DFT results

## a-InGaZnO4 (low density, 5.24 g/cc), O atom (bonded to 1 In and 2 Ga; 3.34 Å from the defect) at an O vacancy (charge 0; the missing O was bonded to 2 Ga and 1 Zn; nearest metals Zn at 1.5 Å, Ga at 1.5 Å, Ga at 2.6 Å, In at 3.3 Å and In at 3.8 Å)
HSE06 on r²SCAN geometries results
remark: such values missed their lab check; a learned potential made the glass; includes a lasting rearrangement of the glass
¹⁷O C_Q: 4.04 MHz